crystal  space group  case  method  remark  specific surface energy [J/m2]
monoclinic Ni5Pd2Pt2(100) surface  C2/m  10.4 Å film  HISS  doubtful: it includes the strain energy of another functional's geometry  1.60